DFT results

When NiSbAs (space group Pca2_1, orthorhombic) is calculated with DFT-r2SCAN, the volume per atom is 18.1 Å3/atom.
When GeSi grown at 450 °C with 50% Si and Ga doping of 10^18.7 cm⁻³ is calculated with VASP (PBEsol) (remark: an upper limit), the log10(compensating charge concentration [cm^-3]) is 12.
When Li7Mg4Rh11Ga22 (space group C2/m) is calculated with BEEF-vdW, the formation energy per atom is -0.46 eV per atom.
When Cr2BiAgO8 (space group I-4, tetragonal) is calculated with DFT-HSE06, the calculated band gap E_g is 2.50 eV.
We ran HSE06+D3 on defect chalcopyrite Ga2ZnSe4 and found that its calculated band gap E_g is 2.65 eV. As measured, it has a band gap of 2.2 eV (defect chalcopyrite, 298 K, approximate).
When Y4Zr3O12 (space group P-1) is calculated with r2SCAN+rVV10, the volume per atom is 13.2 Å3/atom.
When the (0001) CuS surface (space group R-3m, rhombohedral) (alternate slab termination) is calculated with DFT-r2SCAN, the WF is 5.46 eV.
We ran DFT-r2SCAN on Nb3LiO4 (space group P-4m2, tetragonal) and found that its volume per atom is 10.6 Å3/atom.
We ran DFT-r2SCAN on NiThSbN (space group P4/nmm, tetragonal) and found that its density is 9.29 g cm⁻³, its ΔE vs. competing phases is 7 meV atom⁻¹, its cohesive energy is 5.63 eV per atom and its DOS(E_F) is 0.47 per eV per atom.
We ran r2SCAN+rVV10 on the (001) InTlCl6 surface (space group C2, monoclinic) and found that its ionization energy is 8.41 eV.
We ran DFT-r2SCAN on CuYTe2 (space group Pnma, orthorhombic) and found that its density is 5.95 g cm⁻³ and its cohesive energy is 4.19 eV per atom.
We ran r2SCAN+rVV10 on BeRbAs (space group P6_3/mmc, hexagonal) and found that its total magnetic moment per atom is 0.00 μB/atom.